- Ca5Pd2Pb in I4/mcm: r²SCAN mean atomic volume 28.4 Å^3/atom